* orthorhombic CdSSeZn (Pmm2), -0.8% uniaxial deformation along [001]: PBE length of lattice vector a 4.087 Å, length of lattice vector b 4.138 Å, lattice parameter c 5.838 Å, ρ 4.858 g/cm³, average nearest-neighbor distance 2.462 Å, smallest first-neighbour distance of selenium 2.485 Å